First-principles data

InBAs2 (space group P-4m2), +4.5% biaxial strain in the (001) plane, other dimensions held by r2SCAN → mean density of states in a window of roughly ±0.2 eV centred on EF 0.022 states/eV per atom, energy relative to the unstrained structure 41.29 meV per atom, average of the two in-plane principal stresses (tension taken as positive) 6.600 GPa
Mg2STe (space group P-4m2) by LDA+U → cell volume per atom 26.7 A^3/atom
Gd2PrCu2 (space group R-3) by PBE+U → a 9.003 Å, c-axis lattice parameter 16.34 Å
CrNiTe2 (space group R3m) by PBE → mean density of states in a window of roughly ±0.2 eV centred on EF 0.787 states/eV per atom, Fermi-surface average of vF 3.562 10⁵ m/s, spin polarisation of the electronic states near the Fermi level 50.15 %, maximum site-projected spin moment 3.343 μ_B
Fe2Co3Pt3 (space group P-4m2), +2.4% uniaxial deformation along [001] by PBE → mean strain normal to the load axis -0.833 %
CoNiC2 (space group P4/mmm), in the CoNiB2 lattice by PBEsol → mean density of states in a window of roughly ±0.2 eV centred on EF 0.621 states/eV per atom, Fermi-surface average of vF 4.483 10⁵ m/s, spin polarisation of the electronic states near the Fermi level -11.89 %, maximum site-projected spin moment 0.704 μ_B
ScMg2Se3F (space group P-6m2), (0001)-plane biaxial strain: -1.5% by PBEsol (remark: without LO-TO splitting) → highest-frequency Γ mode without LO–TO splitting 355 cm⁻¹
CoCu (space group P-6m2) by PBE → total magnetic moment per atom 0.85 μB per atom